Calculated properties

formula, symmetry, system, functional, remark, result
substitutional C on the Si site near the SiO₂/4H-SiC(11̄00) interface, -, "1.1 Å into the 4H-SiC from interface 1, at a site bonded to 3 C + 1 O", HSE06 hybrid DFT, one site in one model; one charge is only metastable; this method missed its lab check, "thermodynamic transition level ε(+1/0) relative to the 4H-SiC valence band maximum -0.18 eV; ε(+1/0) relative to the conduction band minimum of 4H-SiC, measured downward 3.32 eV; ε(+1/0) − E_VBM, a-SiO₂ 1.97 eV; EC − Et (+1/0, a-SiO₂) 5.50 eV; thermodynamic transition level ε(0/-1) relative to the 4H-SiC valence band maximum 3.67 eV; ε(0/-1) relative to the conduction band minimum of 4H-SiC, measured downward -0.53 eV"
reaction Ni(Me-amd)* → Ni(CH3NC(CH3)NCH2)* + H* on Ni/Si-terminated NiSi(111), -, "Me-amd: N,N'-dimethylacetamidinate", harmonic transition-state theory on r2SCAN+rVV10//rev-vdW-DF2, "the same calculation in rev-vdW-DF2 missed its lab check on barriers; the barrier may be too low, as DFT didn't follow the whole path", "decadic logarithm of the forward rate coefficient in s⁻¹ at 200 °C 0.5; decadic logarithm of the forward rate coefficient in s⁻¹ at 300 °C 2.7; decadic logarithm of the forward rate coefficient in s⁻¹ at 400 °C 4.2; 300 °C reverse rate constant per site at unit coverages, log10(k/s⁻¹) -2.5"
gaseous SnF2I, -, name: difluoroiodotin, ωB97X-D3(BJ), -, harmonic normal-mode frequency no. 1 of 6 counted from the lowest 94 1/cm; harmonic normal-mode frequency no. 2 of 6 counted from the lowest 122 1/cm; harmonic normal-mode frequency no. 3 of 6 counted from the lowest 174 1/cm; harmonic normal-mode frequency no. 4 of 6 counted from the lowest 219 1/cm; harmonic normal-mode frequency no. 5 of 6 counted from the lowest 618 1/cm; harmonic normal-mode frequency no. 6 of 6 counted from the lowest 620 1/cm
α-Al, -, "boron in an interstitial position (Bᵢ), ground-state configuration along the migration path", GGA-PBEsol, this method missed its lab check, triply degenerate eigenvalue of the elastic dipole tensor (> 0 for dilatation of the crystal) 5.3 eV
the reaction CH3C(O)NCH* + O* → CH3C(O)NC* + OH* on Co(0001), -, -, harmonic transition-state theory on RPBE//rev-vdW-DF2, "a lower path, on which other bonds change too, may exist", "200 °C forward rate constant per site at unit coverages, log10(k/s⁻¹) -0.4; 300 °C forward rate constant per site at unit coverages, log10(k/s⁻¹) 2.0; 400 °C forward rate constant per site at unit coverages, log10(k/s⁻¹) 3.8; 300 °C reverse rate constant per site at unit coverages, log10(k/s⁻¹) -0.7"
SiHCH2CHCH2 adsorbed on Si-terminated MnP-type RhSi(011) (axes b < a < c), -, -, rev-vdW-DF2, this method missed its lab check, "ΔE_form with CH₄, SiH₄ and H₂ gases as the energy reference 1.22 eV"
amorphous SiO₂ film surface with an areal OH density of 4.1/nm², -, "reaction OH* + HexSH → C6H13S* + H2O (HexSH = hexanethiol), in-plane cell area 1.45 nm²", r2SCAN+rVV10, this method missed its lab check on barriers; one patch of a glass that a learned potential made; the slab has a lower form, surface reaction barrier starting from the adsorbed state 1.53 eV; ETS relative to the separated reactants 0.49 eV
aqueous equilibrium C10H18N2O8²⁺ ⇌ C10H17N2O8⁺ + H⁺, -, "ligand, in any protonation state: ethylenediaminetetraacetate", r2SCAN-D4/SMD//B3LYP-D4 with no outer waters and a literature proton hydration energy, the same calculation in ωB97M-V/SMD missed its lab check; the method's mean absolute error on like measurements is 3.4 log units, pK_a at 25 °C -4.0
orthorhombic Hf₀.₅Zr₀.₅O₂(100) film on an amorphous SiO₂ substrate, -, O atom (bonded to 2 Hf at 2.10 to 2.33 Å and 2 Zr at 2.11 to 2.23 Å; 2.1 Å from the defect's centre; 3.0 Å into the orthorhombic Hf0.5Zr0.5O2 from the interface) at interstitial H (charge -1; 3.4 Å into the orthorhombic Hf0.5Zr0.5O2 from the interface) in a stack, HSE06 ΔSCF, atoms' shifts narrowly missed their lab check; one small model of the interface; the alloy is an ordered stand-in, O 1s BE shift vs. the same atom without the defect -0.25 eV
"loss of one H atom from adsorbed CHCHNH to the Al/Ni-terminated NiAl(110) surface, leaving CHCHN* and H*", -, -, harmonic transition-state theory on rev-vdW-DF2, this method missed its lab check on barriers, "decadic logarithm of the forward rate coefficient in s⁻¹ at 200 °C 0.6; decadic logarithm of the forward rate coefficient in s⁻¹ at 300 °C 2.7; decadic logarithm of the forward rate coefficient in s⁻¹ at 400 °C 4.3; 300 °C reverse rate constant per site at unit coverages, log10(k/s⁻¹) 3.5"
elementary step CH₃NC(CH₃)NCH₂* → CH₃NC(CH₃)NCH* + H* on the Ru/Si-terminated (110) surface of RuSi in the CsCl structure type, -, -, harmonic transition-state theory on rev-vdW-DF2, this method missed its lab check on barriers, "decadic logarithm of the forward rate coefficient in s⁻¹ at 200 °C 6.3; decadic logarithm of the forward rate coefficient in s⁻¹ at 300 °C 7.5; decadic logarithm of the forward rate coefficient in s⁻¹ at 400 °C 8.3; 300 °C reverse rate constant per site at unit coverages, log10(k/s⁻¹) 9.7; log10 of the reaction probability per gas-surface collision at 300 °C 0.0"
aqueous Mo-O scission with HBr as the etching species (MoO₂(OH)-OMoO₂OH cluster for MoO₃), -, "microsolvated by 3 additional H2O, c(preassociated etchant) = 1 mol/L, entering ligand first adds to the metal center", ωB97M-V/SMD//B3LYP-D4, "this method missed its lab check; the vibrations don't confirm a saddle; includes the metal's uptake of water; the metal may hold too few waters; forms with a further bridge, which can be much lower, were left out", electronic energy of TS2 (Mo-O bond cleavage) relative to the separated reactants -20.3 kJ mol⁻¹
gaseous Mo(CH3)Cl3, -, -, ωB97X-D3(BJ), -, total dipole moment 1.55 D
gas-phase dissociative ionization e⁻ + ZrCl(OMe) → Zr(OMe) + Cl⁺ + 2 e⁻, -, -, r2SCAN-D4//ωB97X-D3(BJ), not checked against measurements; a ground state's spin is unsure, reaction threshold energy from thermochemistry at 0 K 18.41 eV
Ta₄N₃, "I4/mmm, #139", "migration of the nickel interstitial, alloy with ordered site occupancies", r2SCAN meta-GGA, -, Bader charge of Ni in the lowest-energy configuration -1.40 e; magnetic moment of the nickel atom in the minimum-energy configuration 0.0 μB; ground-state relaxation volume 10.6 Å^3; shortest Ni-Ta distance in the lowest-energy state 2.25 Å
W, "Im3̄m, #229", Au substituting for W at the (112) coherent twin boundary, RPBE on r2SCAN geometries, not checked against measurements, "E_seg at the site nearest the fault plane, negative for binding -0.435 eV; E_seg at the most stable site near the fault, negative for binding -0.707 eV"
*Al(CH₃)Cl₂ → *Al(CH₃)Cl + *Cl over Mo(321), -, -, optB88-vdW//rev-vdW-DF2, the same calculation in rev-vdW-DF2 missed its lab check; the saddle is mainly another motion than the bond's breaking; further bonds break past the saddle; the top lies below the separated reactants or products, "ETS − EIS, with the adsorbed reactant as initial state -0.01 eV; transition-state energy relative to the gas-phase reactant -3.04 eV"
fault with slip vector ½ × 1/6[112̄] on (111) in a random fcc Al₀.₈₃₃Mg₀.₁₆₇ alloy, -, no segregation, RPBE on r2SCAN geometries, not checked against measurements, γ-surface energy 117 mJ/m²
fluorinated monoclinic HfO₂(1̄11) surface at a F coverage of 18.3 nm⁻², -, "reaction Hf* + NH3(g) → Hf(NH3)* at a top Hf atom (originally bonded to already come out onto the surface, 6.3 Å from its site, and has 6 F), after surface restructuring, in a cell of 1.31 nm²", HSE06-D3(BJ)//r2SCAN+rVV10, "not checked against measurements; the surface has many rebuilt forms, and lower ones may exist; the surface is metastable, as it has a lower form", energy of reaction for ligand uptake -1.42 eV
amorphous InGaZnO4 of low density (5.53 g/cm³), -, "O atom (bonded to 1 In and 3 Zn; 2.92 Å from the defect) at an O vacancy (charge +2; the missing O was bonded to 1 In, 1 Ga and 1 Zn; nearest metals Zn at 2.4 Å, In at 2.5 Å, Ga at 2.7 Å, Zn at 3.0 Å and In at 3.2 Å)", LAK on r2SCAN geometries, such values missed their lab check; a learned potential made the glass, ¹⁷O quadrupole coupling C_Q (eQV_zz/h) 2.87 MHz
gaseous MoCl4(PMe3)2⁺, -, "doublet, cation of: tetrachlorobis(trimethylphosphine)molybdenum", ωB97X-D3(BJ), -, zero-point energy EZP 6.503 eV
gas-phase reaction ZrCl3(hfac) → ZrCl3 + hfac, -, hfac: hexafluoroacetylacetonato, PBE0-D3(BJ), not checked against measurements, bond-breaking enthalpy at 298 K 484.0 kJ mol⁻¹; reaction entropy at a temperature of 298 K and a pressure of 1 bar 209 J/(mol K)
SiCl on Cu(111), -, -, rev-vdW-DF2, this method missed its lab check, "ΔE_form with SiH₄, HCl and H₂ gases as the energy reference -1.03 eV"
gaseous Ni(C2Me2)(CO)2, -, name: (2-butyne)dicarbonylnickel, ωB97X-D3(BJ), -, zero-point energy EZP 2.808 eV